DFT results

Calculations on an F atom (bonded to C; one of 2 alike) of intact adsorbed CHF3 on OH-terminated m-HfO<sub>2</sub>(-111) (terminal OH: 2.3 nm⁻², bridging OH: 2.3 nm⁻²) (coverage 0.76 per nm²) with HSE06 ΔSCF on r2SCAN+rVV10 geometries (remark: its lab check passed, but had no case like this) yield a F 1s core-electron binding energy (CEBE) from the adsorbate-free substrate's vacuum level on a scale anchored to one measured line of 693.73 eV. Calculations on an O atom (bonded to 1 In, 1 Ga and 1 Zn; 2.64 Å from the defect) at an O vacancy (charge 0; the missing O was bonded to 2 In, 1 Ga and 1 Zn; nearest metals Ga at 2.0 Å, Zn at 2.5 Å, In at 2.6 Å, In at 2.9 Å and Zn at 3.3 Å) in InGaZnO<sub>4</sub> in a low-density amorphous state at 4.75 g/cm³ with HSE06 on r2SCAN geometries (remark: such values missed their lab check; a learned potential made the glass) yield a C_Q(¹⁷O) of 5.43 MHz. Calculations on the reaction CH3O3S* + H* → MeSO3H at a full inhibitor layer of methanesulfonic acid (bound by MeSO3H + NH2* → CH3SO3* + NH3; 3.4 per nm²) on a-Si<sub>3</sub>N<sub>4</sub> with 4.3 NH<sub>2</sub>/nm² and 4.3 NH/nm² (1.16 nm² cell) with ωB97M-V//r2SCAN+rVV10 (remark: r2SCAN+rVV10 missed its lab check on layers' densities and losses; a lower path may exist; its edge-sharing tetrahedra may be unusually reactive; one patch of a glass that a learned potential made; the slab has a lower form) yield an activation energy E<sub>a</sub> of 3.28 eV. Calculations on boron at the silicon position (B<sub>Si</sub>) in hafnon (hafnium(IV) silicate) (charge 0, spin 1/2, about Cs symmetry, nucleus: Hf with 8 O at 2.08 to 2.37 Å, 2.37 Å from the atom with the most spin) with HSE06 yield a net unpaired spin inside the atomic Voronoi polyhedron of -0.009 electrons, a site-projected net spin of p character (PAW sphere) of -0.001 electrons and a d contribution to the site's PAW-sphere spin magnetisation of -0.008 electrons. With rev-vdW-DF2, we obtain for Rh(111) with adsorbed RhCl(CO)<sub>2</sub> an adsorption zero-point energy difference, adsorbed minus free state of -0.01 eV, a sum of net atomic Bader charges over the adsorbate of -0.54 e, a ΔΦ<sub>ads</sub> at an area of 1.01 nm² per adsorbate of 0.19 eV and an upper end of the adsorbate's harmonic vibrational spectrum of 1821 1/cm. With r2SCAN+rVV10 with PBEsol's Born charges and ε∞, we obtain for BaTiO<sub>3</sub> in its perovskite form ((111) film at +2% biaxial strain, space group Cm, pseudocubic axes a ≤ b ≤ c, single domain at 0 K and fixed strain) (remark: this method missed its lab check; the cell is polar, so this may be a frozen ferroelectric's response) a mean static dielectric constant ε<sub>0</sub> of 33.3, a total (electronic + ionic) out-of-plane dielectric constant of 34.4, a static relative permittivity along the a axis of 33.5, a static dielectric constant along b of 33.2 and a zero-frequency relative permittivity for E ∥ c of 33.3. With HSE06-D3(BJ)//r2SCAN+rVV10, we obtain for the etch step (*Si)GeF3 + HF(g) → *SiH + GeF4(g) (HF breaking the last Ge-Si back bond) on H-Si(111) surface with each top Si atom singly terminated (1.15 nm² cell) (remark: not checked against measurements) an adsorption energy ΔE<sub>ads</sub> of the unreacted species (more negative = more strongly bound) of -0.31 eV, an E<sub>rxn</sub> (non-interacting products minus non-interacting reactants) of 0.54 eV, a reaction energy before product desorption (relative to isolated reactants) of 0.31 eV and a desorption energy of the gas-phase product of 0.23 eV. With DD-PBE0, we obtain for substitutional F at the O site in a-InGaZnO with In:Ga:Zn = 2:1:1 (at an O site originally bonded to Ga at 1.83 Å, Ga at 1.88 Å, In at 2.12 Å) (remark: a learned potential made the glass; not checked against measurements; one site in one model) an energy of reaction of ½F<sub>2</sub> with the oxygen vacancy of charge 0 to give a filled site of charge +1 (Fermi level at the bottom of the conduction band, negative if energetically favourable) of -3.94 eV and an energy of reaction of ½F<sub>2</sub> with the oxygen vacancy of charge +2 to give a filled site of charge +1 (Fermi level at the bottom of the conduction band, negative if energetically favourable) of -4.08 eV. With rev-vdW-DF2, we obtain for the reaction SiI3OH* → SiI2OH* + I* on Si-terminated Mo3Si(110) (remark: the barrier may be too low, as DFT didn't follow the whole path) a length of the breaking Si-I bond in the transition state of 3.95 angstrom, a magnitude of the TS imaginary frequency with the slab atoms held fixed of 23 1/cm, a Bader charge on the adsorbate in the transition state (net) of -0.64 e and a ZPE difference between transition state and initial state of -0.02 eV. With r2SCAN-D4//ωB97X-D3(BJ), we obtain for the gas-phase ion-pair formation e⁻ + MnO(OH)2 → MnO(OH)⁺ + OH⁻ + e⁻ (remark: not checked against measurements) a minimum energy thermochemically required for the reaction at 0 K of 11.09 eV. With ωB97M-V//ωB97X-D3(BJ), we obtain for the gas-phase reaction HF + SiH(OSiH3)3 → H2 + SiF(OSiH3)3 (second reactant: a molecular model of a hydride; surface modeled: silica) a κ<sub>Eck</sub> at 100 °C for the highest-lying TS of 1.9, a κ<sub>Eck</sub> at 200 °C for the highest-lying TS of 1.4, a κ<sub>Eck</sub> at 300 °C for the highest-lying TS of 1.3 and a κ<sub>Eck</sub> at 400 °C for the highest-lying TS of 1.2. With RPBE on rescaled rev-vdW-DF2 geometries, we obtain for Zn-doped Ru(0001) (one substitutional dopant, site 4.2 Å below the surface) (remark: the same calculation in rev-vdW-DF2 missed its lab check on pure metals) a substitution energy of Zn for Ru relative to bulk Zn and bulk Ru of 0.44 eV. With HSE06 on r2SCAN geometries, we obtain for an In atom (neighbours O at 2.06, 2.09, 2.09, 2.15 and 2.20 Å; nearest metal Zn at 3.01 Å; 4.21 Å from the defect) at interstitial H (charge 0; as H on metal; nearest metals Zn at 1.7 Å, In at 2.2 Å, Zn at 2.3 Å, In at 2.6 Å and Zn at 2.9 Å) in amorphous In-Zn oxide (In:Zn = 1:1) (remark: a learned potential made the glass; the structure isn't a minimum in HSE06; this form is never the stable one in HSE06) a N<sub>s</sub>↑ − N<sub>s</sub>↓ in the atom's PAW sphere of -0.001 electrons, a spin-up minus spin-down p occupancy of the atom's PAW sphere of 0.000 electrons and a net spin of d character in the atom's projector augmented-wave sphere of 0.001 electrons. Calculations on the first transition state in the aqueous oxidation of the Si-Si bond of Si(AsH2)(SiH3)(OH)-SiH3 (a cluster model of silicon with arsenic) by peracetic acid (3 further explicit waters, etchant at 1 mol/L, multistep oxidation; at this point: Si-O forms and H transfer) with B3LYP-D4/C-PCM yield a Si(central)–Si(leaving) bond length of 2.348 angstrom, an imaginary frequency magnitude of 102 1/cm, an internuclear distance of the nascent Si–O bond of 2.191 angstrom and a ∠(forming bond, bond to LG) of 88 degrees. With rev-vdW-DF2, we obtain for NH<sub>3</sub> adsorbed on the Co/Si-terminated CoSi(100) surface (remark: this method missed its lab check on binding energies) a harmonic Gibbs free energy of adsorption at 10 Pa and 200 °C of -0.04 eV, a harmonic Gibbs free energy of adsorption at 10 Pa and 300 °C of 0.18 eV and a harmonic Gibbs free energy of adsorption at 10 Pa and 400 °C of 0.41 eV. Calculations on an In atom (bonded to 6 O; to 7 O without the defect; 2.24 Å from the defect) at an O vacancy (charge +2; the missing O was bonded to 4 In; nearest metals In at 2.1 Å, In at 2.2 Å, In at 2.5 Å, In at 2.7 Å and Ga at 3.7 Å) in In-Ga-O in the amorphous phase (In:Ga at. ratio 1:1) with r2SCAN (remark: such values missed their lab check, which had only other elements; a learned potential made the glass) yield a ¹¹⁵In nuclear quadrupole coupling constant (C_Q) of -82 MHz and a quadrupole asymmetry parameter η of 0.48. Calculations on C in place of one Si atom 3.5 Å below the Ni-terminated δ-Ni2Si(100) surface (axes b < a < c) with rev-vdW-DF2 (remark: this method missed its lab check on pure metals; the clean slab may be magnetic) yield a ΔE<sub>f</sub>(C_Si) vs. CH<sub>4</sub>(g) − 2 H<sub>2</sub>(g) and solid Si of 4.17 eV. With ωB97M-V//ωB97X-D3(BJ), we obtain for the gas-phase dissociation ZnMe(CF3) → Zn(CF3) + CH3 (remark: not checked against measurements) a ΔE<sub>diss</sub>(0 K) of 3.19 eV. With scalar-relativistic MP2, we obtain for the isolated neutral P–Ni diatomic system (lowest electronic state found, relative to the separate atoms) (remark: not checked against measurements; less sure, as one determinant describes the pair poorly) a potential energy of interaction with the atoms 1.5 Å apart of 1.511 eV. With CCSD(T)//ωB97X-D3(BJ), we obtain for the gas-phase dissociative ionization e⁻ + toluene → CH2Ph⁺ + H + 2 e⁻ a minimum energy thermochemically required for the reaction at 0 K of 11.05 eV. Calculations on a Ga atom (bonded to 4 O at 1.79 to 1.86 Å) in amorphous multicomponent oxide with In, Ga and Zn cations in a mole ratio of 1:2:1 (defect-free, quenched sample 4) with r2SCAN with semicore states (remark: such values missed their lab check; a learned potential made the glass) yield a ⁷¹Ga quadrupole coupling C_Q (eQV_zz/h) of 16.9 MHz. With harmonic transition-state theory on rev-vdW-DF2, we obtain for the reaction CO* → C* + O* on Mo(110) precovered with 8.9 C per nm² (1.12 nm² cell) (remark: this method missed its lab check on clean surfaces' barriers; the surface itself rearranges; the layer rearranges into a higher form than its reference, and a lower one may exist; the layer has a lower arrangement that the search missed; may include a further rebuilding of the surface) a log₁₀ of the forward rate constant k<sub>f</sub> (s⁻¹) at 200 °C of 5.1, a log₁₀ of the forward rate constant k<sub>f</sub> (s⁻¹) at 300 °C of 6.5, a log₁₀ of the forward rate constant k<sub>f</sub> (s⁻¹) at 400 °C of 7.4 and a common logarithm of the rate constant of the back reaction in s⁻¹ per site, at 300 °C and unit coverages of -7.8. With r2SCAN+rVV10, we obtain for the reaction Al(acac)3* + 3 H* (on O) → Al vacancy holding 3 H + Al(acac)3(g) at a top Al atom (originally bonded to 3 O) on clean α-Al<sub>2</sub>O<sub>3</sub>(0001) surface (1.37 nm² cell) (remark: not checked against measurements; a state may be metastable; crowded by its periodic images) an energy change on desorption of the etch product of 4.63 eV. With r2SCAN+rVV10//rev-vdW-DF2, we obtain for the reaction CH2C(O)CHNCH2O* → CH2NCHC(CH2)O* + O* on Cu(111) (remark: the same calculation in rev-vdW-DF2 missed its lab check) a transition-state energy relative to the adsorbed reactant of 0.79 eV. With r2SCAN+rVV10, we obtain for a supported Co_5 cluster on a single layer of MoSe<sub>2</sub> (lowest flat-lying form) (remark: the flat form isn't level) a minimum Co–Co distance within the cluster of 2.30 angstrom, a nearest-neighbor distance to a surface Se atom of 2.32 angstrom, a cluster charge by Bader (QTAIM) partitioning of 0.85 e, a cluster-projected net spin moment, Hirshfeld scheme of 10.5 μ_B and a cluster–support adhesion energy, E<sub>adh</sub> (gas-phase cluster fixed in the adsorbed geometry as reference, positive for binding) of 3.41 eV. Calculations on the Al(111)/w-Al<sub>0.67</sub>Sc<sub>0.33</sub>N(0001)/Al(111) capacitor in short circuit (8 cation planes thick, ordered alloy with zigzag chains of the rarer cation, fcc Al strained to fit the film, abrupt single-domain model, with 1/3 N added for each outermost cation at its top interface, at the bottom electrode) with RPBE on r2SCAN+rVV10 geometries (remark: the same calculation in r2SCAN+rVV10 missed its lab check; an electrode reconstructed; includes any change in the interface's bonding) yield an n-type Schottky barrier for P away from the electrode relative to P toward it of -0.25 eV. With ωB97M-V//ωB97X-D3(BJ), we obtain for gaseous RhF3⁻ (anion of: rhodium trifluoride) (remark: a ground state's spin is unsure) a 2S+1 (ground state) of 2. Calculations on the gas-phase reaction SiH2Cl2 + HF → SiHFCl2 + H2 with transition-state theory on r2SCAN-D4//PBE0-D3(BJ) (remark: not checked against measurements; the barrier from the reactants' complex may be much higher) yield a log10(k′/s⁻¹), with k′ the pseudo-first-order rate constant at 100 Pa co-reactant and 200 °C of -8.4, a log10(k′/s⁻¹), with k′ the pseudo-first-order rate constant at 100 Pa co-reactant and 300 °C of -6.4 and a log10(k′/s⁻¹), with k′ the pseudo-first-order rate constant at 100 Pa co-reactant and 400 °C of -4.9. Calculations on a free-standing (101) film of 5 cation layers cut from tetragonal (P42/nmc) ZrO2 (indexed on a 3.6 × 3.6 × 5.2 Å cell, with 2 H2O taken up on each face per 45 Å² cell) with one-shot HSE06 on r2SCAN+rVV10 orbitals and geometries (remark: not checked against measurements; sensitive to the arrangement of H; the k-mesh can miss a band edge) yield an ionisation energy I (mean of top and bottom faces) of 7.69 eV, an electron affinity χ (two-surface average) of 1.74 eV and a computed bandgap (counting any surface states) of 5.95 eV. Calculations on the aqueous ligand substitution [WO<sub>3</sub>(OH)]⁻ + H<sub>4</sub>SiO<sub>4</sub> → [WO<sub>3</sub>(H<sub>3</sub>SiO<sub>4</sub>)]⁻ + H<sub>2</sub>O (ligand, in any protonation state: silicate) with DLPNO-CCSD(T)/CBS//B3LYP-D4 plus ωB97M-V/SMD solvation with no outer waters (remark: not checked against measurements, and ωB97M-V/SMD's mean absolute error on binding constants is 8.1 log units) yield a decadic logarithm of K<sub>eq</sub> at 25 °C of 1.4. With binary-encounter-Bethe (BEB) theory on Hartree-Fock orbitals with an ωB97M-V threshold, we obtain for gaseous RhF2(NH2) (name: amidodifluororhodium) (remark: not checked against measurements; Hartree-Fock's electronic state may differ from DFT's; a ground state's spin is unsure) a maximum total electron-impact ionization cross section of 8.91 Å² and an energy of the electron-impact ionisation cross-section maximum of 102 eV. Calculations on an O atom (bonded to 2 In, 1 Ga and 1 Zn at 1.91 to 2.32 Å) in amorphous multicomponent oxide with In, Ga and Zn cations in a mole ratio of 2:1:2 (defect-free, quenched sample 2) with r2SCAN with semicore states (remark: such values missed their lab check; a learned potential made the glass; the sign means little, as η is near 1) yield a C_Q(¹⁷O) of 2.68 MHz.